ordered MgSn0.25Ge0.75N2 in P1, #1; PET-OMAD-S (machine-learned potential); transverse acoustic velocity vT in polycrystalline form 4.080 km/s; ΘD (elastic) 585.7 K
Zn2Cd3MgTe3Se3 in Cm, #8; MACE-MPA-0 (machine-learned potential); transverse acoustic velocity vT in polycrystalline form 1.782 km/s; ΘD (elastic) 189.9 K